DFT results

Ba2CuCoN2 (Pbcm) / r2SCAN meta-GGA / ΔH_f -0.5 eV per atom